compound  space group  functional  remark  result
PdCa$_2$H$_4$  I4/mmm  PBEsol  -  hole conductivity effective mass (directional harmonic mean) 0.891 m0; arithmetic mean of the Voigt and Reuss shear moduli 33.12 GPa; isotropic Young's modulus in the Voigt–Reuss–Hill (VRH) scheme 82.24 GPa; elastic stiffness coefficient c$_{11}$ 105.0 GPa; elastic stiffness coefficient c$_{12}$ 22.24 GPa
Ag$_4$Ge$_2$S$_4$TeSe  Cm  WC  doubtful  hole conductivity effective mass (directional harmonic mean) 0.191 m0